{"formula": "solid Sm(C5H4SiMe3)3 (C5H4SiMe3 has SMILES C[Si](C)(C)c1cc[cH-]c1)", "case": "molecular crystal, space group Pbca, 8 formula units per primitive cell", "xc": "rev-vdW-DF2", "mean bond length ⟨d(Sm–C)⟩ [Å]": 2.741, "shortest intermolecular C···H distance [Å]": 2.68, "shortest intermolecular H···H distance [Å]": 2.19, "shortest intermolecular C···C distance [Å]": 3.46}